compound  symmetry  system  functional  remark  result  measured
A15 Nb3Sn  -  neutral Nb on the Sn site, 32-atom simulation cell, Sn-rich chemical potentials  PBEsol  -  formation enthalpy 0.67 eV  -
WSSe  -  sheet  PBE  doubtful  electron affinity χ 3.95 eV  -
SnGeNBr  -  sheet  SevenNet-0 (machine-learned potential)  doubtful: it relaxed to a cell whose proportions differ from the given one's by over 8%  enthalpy of mixing from the two-dimensional end members Sn2NBr and Ge2NBr of the same structure type 31.99 meV per atom  -
β-Y2Si2O7  -  (110) facet, film 10.7 angstroms in thickness  LDA  -  electron affinity χ 2.23 eV  -
La4Sn2Pb  #122  -  PBEsol  -  density of states within about 0.4 eV of the Fermi energy 0.697 states/eV per atom; mixing enthalpy with respect to I-43d La4Pb3 and I-43d La4Sn3 -0.153 meV per atom  -
SnSiO4  C2  (100) surface, 5.0 Å film  PBE  -  WF 7.14 eV  -
cubic BaZrO3  -  -  PBEsol  -  lattice constant a 4.181 Å; mass density 6.285 g cm⁻³; mean distance to the closest neighbouring atom 2.263 Å; average bond length from Zr to its 6 closest atoms 2.090 Å  a = 4.19 Å, density 6.23 g/cm³ (cubic perovskite, theoretical density)
ZrCoH3  #63  -  PBEsol  -  total magnetic moment per atom 0.07 μB per atom  -